Simulation summary

a free-standing (0001) film of 6 cation layers cut from wurtzite (P63mc) GaN, 2×2 cell, with 3 × (OH⁻ added on the positive face and H⁺ added on the negative face) per 35 Å² cell
functional: r²SCAN+rVV10
remark: not checked against measurements
surface stress f along the 6.37 Å cell axis (f > 0 for tension): 1.89 N/m
surface stress τ transverse to the 6.37 Å unit-cell edge (τ > 0 tensile): 1.33 N/m
shear surface stress along the 6.37 Å cell edge (absolute value): 0.00 N/m